DFT results

crystal & space group & system & theory & result \\
\hline
BaAg2 & P6/mmm & - & r2SCAN & highest lattice vibrational frequency 134 cm-1; average phonon wavenumber 79 cm-1; T$_{D}$ derived from the average phonon frequency 151 K; largest phonon band gap 0 cm-1; ZPE 14.6 meV per atom; constant-volume specific heat capacity at 298 K 0.209 J/g·K \\
Zn$_{3}$GeF$_{8}$ & Cm & free holes & HSE06 + spin-orbit coupling & absolute Seebeck coefficient S(T = 300 K) at doping level N = 1e+18 cm⁻³ 693 uV/K; absolute Seebeck coefficient S(T = 300 K) at doping level N = 1e+19 cm⁻³ 495 uV/K; absolute Seebeck coefficient S(T = 300 K) at doping level N = 1e+20 cm⁻³ 297 uV/K; absolute Seebeck coefficient S(T = 300 K) at doping level N = 1e+21 cm⁻³ 105 uV/K \\